* Al–Sb bond cleavage in Al(OH)<sub>2</sub>(H<sub>2</sub>O)-SbH<sub>2</sub> (a cluster model of AlSb) by HCl in aqueous solution, 3 extra explicit H2O, [preassociated etchant] = 1 M, via initial coordination of the entering group to the metal: LC-ωPBE-D3(BJ)/SMD//B3LYP-D4 (remark: this method missed its lab check; the change with temperature is unreliable; the metal has fewer neighbors than in many solids, so may react far more easily than its film; the metal may hold too few waters; ωB97M-V's barriers on metals are below measured ones) log10 of the Eyring rate per bond in s⁻¹ (80 °C, 1 mol/L of preassociated etchant) 7.2
* aqueous oxidation of the Si-B bond of SiH2(OH)-BH3⁻ (a cluster model of boron-doped silicon) by H2O2 with HCl, 3 additional explicit water molecules, 1 M preassociated etchant, single-step oxidation: LC-ωPBE-D3(BJ)/SMD//B3LYP-D4 (remark: this method missed its lab check; the change with temperature is unreliable; another of the molecules may react from a side branch more easily; a lower path may exist) log10 of the Eyring rate per bond in s⁻¹ (80 °C, 1 mol/L of preassociated etchant) -8.0
* oxidation of the Ge–Si bond in the SiGe cluster model GeH(SiH<sub>3</sub>)(OH)-SiH<sub>3</sub> by ClO⁻ in water, 1 M etchant, +3 explicit H2O, multi-step oxidation: PBE0-D3(BJ)/SMD//B3LYP-D4 (remark: this method missed its lab check; the change with temperature is unreliable; only the oxidant's O transfer was searched, and its Cl transfer may be much faster; ωB97M-V's barriers for Ge and SiGe are far above those from measured etch rates) log10 of the Eyring rate per bond in s⁻¹ (80 °C, 1 mol/L of etchant) 5.0
* Si–N scission reaction between F⁻ and a water-solvated silicon nitride cluster (Si(OH)<sub>3</sub>-NHSiH<sub>3</sub>), 4 additional explicit H₂O, etchant at 1 mol L⁻¹, associative reaction path: r²SCAN-D4/SMD//B3LYP-D4 (remark: this method missed its lab check; the change with temperature is unreliable; ωB97M-V's Si-N barriers are far below those from measured etch rates) log10 of the Eyring rate per bond in s⁻¹ (80 °C, 1 mol/L of etchant) 4.7
* aqueous cleavage of the Si-O bond of Si(OH)F2-OH by HF2⁻ with NH4⁺, extra explicit H2O: 3, etchant: 1 mol/L, preassociated, mechanism: associative: DLPNO-CCSD(T)/CBS//B3LYP-D4 plus ωB97M-V/SMD solvation (remark: this method missed its lab check; the change with temperature is unreliable) log10 of the Eyring rate per bond in s⁻¹ (80 °C, 1 mol/L of preassociated etchant) 6.9
* F⁻-induced Si-Ge bond rupture with NH<sub>4</sub>⁺ present in the SiH<sub>3</sub>-GeH<sub>3</sub> cluster model of SiGe in aqueous media, extra explicit H2O: 3, etchant: 1 mol/L, preassociated, mechanism: associative: r²SCAN-D4/SMD//B3LYP-D4 (remark: this method missed its lab check; the change with temperature is unreliable; ωB97M-V's barriers for Ge and SiGe are far above those from measured etch rates) log10 of the Eyring rate per bond in s⁻¹ (80 °C, 1 mol/L of preassociated etchant) 0.6
* aqueous cleavage of the Si-O bond of SiH2(SiH3)-OH (a cluster model of silicon) by F⁻, 3 additional explicit H₂O, etchant at 1 mol L⁻¹, associative reaction path: LC-ωPBE-D3(BJ)/SMD//B3LYP-D4 (remark: this method missed its lab check; rough, as its top isn't a saddle) log10 of the Eyring rate per bond in s⁻¹ (25 °C, 1 mol/L of etchant) -3.6
* aqueous-phase Si–Si bond scission by water (aided by H<sub>3</sub>PO<sub>4</sub>) in the Si(SiH<sub>3</sub>)<sub>3</sub>-SiH<sub>3</sub> cluster model of Si, 3 additional explicit H₂O, etchant at 1 mol L⁻¹, associative reaction path: PBE0-D3(BJ)/SMD//B3LYP-D4 (remark: this method missed its lab check; the change with temperature is unreliable) log10 of the Eyring rate per bond in s⁻¹ (80 °C, 1 mol/L of etchant) -13.1, log10 of the Eyring rate per bond in s⁻¹ (160 °C, 1 mol/L of etchant) -10.0
* Al–O bond cleavage in the aluminum silicate cluster model Al(OH)<sub>2</sub>(H<sub>2</sub>O)–OSi(OH)<sub>3</sub> by aqueous H<sub>2</sub>O<sub>2</sub> with the reagent's O–O bond left intact, 3 additional explicit waters, etchant concentration 1 mol/L, via initial coordination of the entering group to the metal: r²SCAN-D4/SMD//B3LYP-D4 (remark: this method missed its lab check; the change with temperature is unreliable; the metal has fewer neighbors than in many solids, so may react far more easily than its film; the metal may hold too few waters; ωB97M-V's barriers on metals are below measured ones; forms with a further bridge, which can be much lower, were left out) log10 of the Eyring rate per bond in s⁻¹ (80 °C, 1 mol/L of etchant) 5.2
* aqueous-phase Si–N bond cleavage of Si(OSiH<sub>3</sub>)(NH<sub>2</sub>)<sub>2</sub>–NHSiH<sub>3</sub> (silicon oxynitride cluster) by OH⁻ in the presence of N(CH<sub>3</sub>)<sub>4</sub>⁺, extra explicit H2O: 3, etchant: 1 mol/L, preassociated, mechanism: associative: r²SCAN-D4/SMD//B3LYP-D4 (remark: this method missed its lab check; the change with temperature is unreliable; probably overstates the barrier, as another protonated group would leave first; ωB97M-V's Si-N barriers are far below those from measured etch rates) log10 of the Eyring rate per bond in s⁻¹ (80 °C, 1 mol/L of preassociated etchant) 3.6
* acidic Hf–N hydrolysis of Hf(OH)<sub>3</sub>-NH<sub>2</sub> (oxidized Hf nitride surface cluster) with H<sub>3</sub>O⁺(aq), 3 more waters included explicitly, 1 mol dm⁻³ etchant, proceeds by hydrolysis: r²SCAN-D4/SMD//B3LYP-D4 (remark: this method missed its lab check; the change with temperature is unreliable; the metal has fewer neighbors than in many solids, so may react far more easily than its film; the metal may hold too few waters; ωB97M-V's barriers on metals are below measured ones) log10 of the Eyring rate per bond in s⁻¹ (80 °C, 1 mol/L of etchant) 6.4, log10 of the Eyring rate per bond in s⁻¹ (160 °C, 1 mol/L of etchant) 7.6
* the aqueous cleavage of the Zr-O bond of Zr(OH)3-OZr(OH)3 (a cluster model of ZrO2) by F⁻, no further explicit waters, etchant at 1 mol/L, a path on which the metal first binds the new group: ωB97M-V/C-PCM//B3LYP-D4 (remark: this method missed its lab check; the change with temperature is unreliable; the metal has fewer neighbors than in many solids, so may react far more easily than its film; the metal may hold too few waters; with so few waters the barrier may be far off; ωB97M-V's barriers on metals are below measured ones; forms with a further bridge, which can be much lower, were left out) log10 of the Eyring rate per bond in s⁻¹ (80 °C, 1 mol/L of etchant) -5.5
* aqueous cleavage of the In-O bond of In(OH)2(H2O)-OGa(OH)2(H2O) (a cluster model of an oxide of In, Ga, Zn or Sn, such as IGZO or ITO) by oxalic acid, 3 additional explicit waters, etchant concentration 1 mol/L, via initial coordination of the entering group to the metal: ωB97M-V/C-PCM//B3LYP-D4 (remark: this method missed its lab check; the metal has fewer neighbors than in many solids, so may react far more easily than its film; the metal may hold too few waters; ωB97M-V's barriers on metals are below measured ones; forms with a further bridge, which can be much lower, were left out) log10 of the Eyring rate per bond in s⁻¹ (25 °C, 1 mol/L of etchant) -1.8
* wet-etch step cleaving the Ge-H bond of Ge(GeH<sub>3</sub>)<sub>3</sub>-H (Ge cluster model) with OH⁻ and N(CH<sub>3</sub>)<sub>4</sub>⁺ in water, reactants plus 3 explicit H2O, preformed etchant complex conc. 1 M, direct non-adduct route: ωB97M-V/C-PCM//B3LYP-D4 (remark: this method missed its lab check; the change with temperature is unreliable; ωB97M-V's barriers for Ge and SiGe are far above those from measured etch rates) log10 of the Eyring rate per bond in s⁻¹ (80 °C, 1 mol/L of preassociated etchant) -6.3
* the aqueous cleavage of the Si-O bond of Si(OH)2F-OSi(OH)3 (a cluster model of SiO2) by acid hydrolysis with H3O⁺, no further explicit waters, etchant at 1 mol/L, associative path: DLPNO-CCSD(T)/CBS//B3LYP-D4 plus ωB97M-V/SMD solvation (remark: this method missed its lab check; the change with temperature is unreliable; with so few waters the barrier may be far off) log10 of the Eyring rate per bond in s⁻¹ (80 °C, 1 mol/L of etchant) -1.9, log10 of the Eyring rate per bond in s⁻¹ (160 °C, 1 mol/L of etchant) -0.4
* the aqueous cleavage of the Mo-O bond of MoO2(OH)-OMoO2OH (a cluster model of MoO3) by water, no further explicit waters, etchant at 1 mol/L, hydrolysis: r²SCAN-D4/SMD//B3LYP-D4 (remark: this method missed its lab check; the change with temperature is unreliable; the metal has fewer neighbors than in many solids, so may react far more easily than its film; the metal may hold too few waters; ωB97M-V's barriers on metals are below measured ones; forms with a further bridge, which can be much lower, were left out) log10 of the Eyring rate per bond in s⁻¹ (80 °C, in pure water) 7.6, log10 of the Eyring rate per bond in s⁻¹ (160 °C, in pure water) 7.7
* SiH<sub>2</sub>(SiH<sub>3</sub>)-H cluster (silicon model) with its Si-H bond oxidized by peracetic acid and HF in aqueous solution, 3 additional explicit water molecules, 1 M preassociated etchant, single-step oxidation: ωB97M-V/C-PCM//B3LYP-D4 (remark: this method missed its lab check; the change with temperature is unreliable) log10 of the Eyring rate per bond in s⁻¹ (80 °C, 1 mol/L of preassociated etchant) -10.7
* the aqueous cleavage of the Si-O bond of Si(CH3)2-O in the ring Si(CH3)2O(SiH2O)3 (a cluster model of a low-k organosilicate) by water, 3 further explicit waters, in pure water, direct path with no adduct: ωB97M-V/C-PCM//B3LYP-D4 (remark: this method missed its lab check; the change with temperature is unreliable) log10 of the Eyring rate per bond in s⁻¹ (80 °C, in pure water) -9.9, log10 of the Eyring rate per bond in s⁻¹ (160 °C, in pure water) -7.6
* H<sub>3</sub>O⁺-mediated Si–O bond hydrolysis in Si(OSiH<sub>3</sub>)F<sub>2</sub>–OSiH<sub>3</sub> (SiO<sub>2</sub> cluster model) in aqueous solution, associative path, 1 extra explicit water, 1 M etchant: PBE0-D3(BJ)/SMD//B3LYP-D4 (remark: this method missed its lab check; the change with temperature is unreliable; with so few waters the barrier may be far off) log10 of the Eyring rate per bond in s⁻¹ (80 °C, 1 mol/L of etchant) -4.6, log10 of the Eyring rate per bond in s⁻¹ (160 °C, 1 mol/L of etchant) -2.9
* the aqueous cleavage of the Hf-O bond of Hf(OH)3-OHf(OH)3 (a cluster model of HfO2) by NH2OH (by its O), 3 further explicit waters, etchant at 1 mol/L, a path on which the metal first binds the new group: PBE0-D3(BJ)/SMD//B3LYP-D4 (remark: this method missed its lab check; the change with temperature is unreliable; the metal has fewer neighbors than in many solids, so may react far more easily than its film; the metal may hold too few waters; ωB97M-V's barriers on metals are below measured ones; forms with a further bridge, which can be much lower, were left out) log10 of the Eyring rate per bond in s⁻¹ (80 °C, 1 mol/L of etchant) 5.9
* aqueous cleavage of the Si-O bond of Si(OH)3-OPO(OH)2 (a cluster model of phosphosilicate glass) by OH⁻ with N(CH3)4⁺, extra explicit H2O: 3, etchant: 1 mol/L, preassociated, mechanism: associative: LC-ωPBE-D3(BJ)/SMD//B3LYP-D4 (remark: this method missed its lab check; the change with temperature is unreliable) log10 of the Eyring rate per bond in s⁻¹ (80 °C, 1 mol/L of preassociated etchant) 5.1
* the aqueous cleavage of the Si-N bond of Si(NHSiH3)2F-NHSiH3 (a cluster model of silicon nitride) by water (helped by H3PO4), 3 further explicit waters, etchant at 1 mol/L, associative path: r²SCAN-D4/SMD//B3LYP-D4 (remark: this method missed its lab check; ωB97M-V's Si-N barriers are far below those from measured etch rates) log10 of the Eyring rate per bond in s⁻¹ (25 °C, 1 mol/L of etchant) 2.7
* HF<sub>2</sub>⁻-mediated Ge–O cleavage of Ge(OH)<sub>3</sub>-OSiH<sub>3</sub>, a cluster model of oxidized SiGe, in aqueous solution, no further explicit waters, etchant at 1 mol/L, associative path: ωB97M-V/C-PCM//B3LYP-D4 (remark: this method missed its lab check; the change with temperature is unreliable; with so few waters the barrier may be far off) log10 of the Eyring rate per bond in s⁻¹ (80 °C, 1 mol/L of etchant) 8.4
* aqueous hydrolysis of the silicon–nitrogen bond by H2O in silicon nitride modeled as the Si(NH<sub>2</sub>)<sub>3</sub>-NH<sub>2</sub> cluster, associative pathway in pure water, 6 extra explicit H2O: PBE0-D3(BJ)/SMD//B3LYP-D4 (remark: this method missed its lab check; the change with temperature is unreliable; ωB97M-V's Si-N barriers are far below those from measured etch rates) log10 of the Eyring rate per bond in s⁻¹ (80 °C, in pure water) 2.3, log10 of the Eyring rate per bond in s⁻¹ (160 °C, in pure water) 2.7
* the aqueous cleavage of the Si-Ge bond of SiH2(GeH3)-GeH3 (a cluster model of SiGe) by HF2⁻, 2 further explicit waters, etchant at 1 mol/L, associative path: r²SCAN-D4/SMD//B3LYP-D4 (remark: this method missed its lab check; the change with temperature is unreliable; ωB97M-V's barriers for Ge and SiGe are far above those from measured etch rates) log10 of the Eyring rate per bond in s⁻¹ (80 °C, 1 mol/L of etchant) -0.4
* Si–C bond breaking by F⁻ in aqueous solution for SiF<sub>3</sub>–CH<sub>2</sub>NH<sub>2</sub>, a cluster model of an unexposed or plasma-treated low-k dielectric film, 3 additional explicit H₂O, etchant at 1 mol L⁻¹, associative reaction path: ωB97M-V/C-PCM//B3LYP-D4 (remark: this method missed its lab check; the change with temperature is unreliable) log10 of the Eyring rate per bond in s⁻¹ (80 °C, 1 mol/L of etchant) -3.1
* aqueous cleavage of the Si-C bond of SiF3-CH2SiH3 (a cluster model of SiC or SiCO) by OH⁻ with N(CH3)4⁺, extra explicit H2O: 3, etchant: 1 mol/L, preassociated, mechanism: associative: LC-ωPBE-D3(BJ)/SMD//B3LYP-D4 (remark: this method missed its lab check; the change with temperature is unreliable) log10 of the Eyring rate per bond in s⁻¹ (80 °C, 1 mol/L of preassociated etchant) -8.3
* Si–O bond cleavage in Si(OH)<sub>2</sub>F-OSi(OH)<sub>3</sub> (a cluster model of SiO<sub>2</sub>) by HF<sub>2</sub>⁻ in aqueous solution, no further explicit waters, etchant at 1 mol/L, associative path: ωB97M-V/C-PCM//B3LYP-D4 (remark: this method missed its lab check; the change with temperature is unreliable; with so few waters the barrier may be far off) log10 of the Eyring rate per bond in s⁻¹ (80 °C, 1 mol/L of etchant) 7.3
* aqueous oxidation of the Si-Si bond of Si(OH)3-Si(OH)3 (a cluster model of silicon) by peracetic acid, 1 M etchant, +3 explicit H2O, multi-step oxidation: LC-ωPBE-D3(BJ)/SMD//B3LYP-D4 (remark: this method missed its lab check; the change with temperature is unreliable) log10 of the Eyring rate per bond in s⁻¹ (80 °C, 1 mol/L of etchant) -3.4
* Mo–O bond cleavage in MoO<sub>2</sub>(OH)-OMoO<sub>2</sub>OH (a cluster model of MoO<sub>3</sub>) by OH⁻ in aqueous solution, 6 more waters included explicitly, 1 mol dm⁻³ etchant, proceeds by hydrolysis: r²SCAN-D4/SMD//B3LYP-D4 (remark: this method missed its lab check; the change with temperature is unreliable; the metal has fewer neighbors than in many solids, so may react far more easily than its film; the metal may hold too few waters; ωB97M-V's barriers on metals are below measured ones; forms with a further bridge, which can be much lower, were left out) log10 of the Eyring rate per bond in s⁻¹ (80 °C, 1 mol/L of etchant) 8.6
* In-N bond breaking by HF(aq) plus H<sub>3</sub>O⁺(aq) in InN modeled as an InCl<sub>2</sub>(H<sub>2</sub>O)-NHIn(OH)<sub>2</sub>(H<sub>2</sub>O) cluster, 3 extra explicit H2O, [preassociated etchant] = 1 M, via initial coordination of the entering group to the metal: ωB97M-V/C-PCM//B3LYP-D4 (remark: this method missed its lab check; the change with temperature is unreliable; the metal has fewer neighbors than in many solids, so may react far more easily than its film; the metal may hold too few waters; ωB97M-V's barriers on metals are below measured ones; forms with a further bridge, which can be much lower, were left out) log10 of the Eyring rate per bond in s⁻¹ (80 °C, 1 mol/L of preassociated etchant) 3.3
* cleavage of the Ge–Ge bond in the Ge cluster model Ge(GeH<sub>3</sub>)<sub>2</sub>(OH)-GeH<sub>3</sub> by aqueous NH<sub>2</sub>O⁻, 3 additional explicit H₂O, etchant at 1 mol L⁻¹, associative reaction path: LC-ωPBE-D3(BJ)/SMD//B3LYP-D4 (remark: this method missed its lab check; the change with temperature is unreliable; ωB97M-V's barriers for Ge and SiGe are far above those from measured etch rates) log10 of the Eyring rate per bond in s⁻¹ (80 °C, 1 mol/L of etchant) -1.9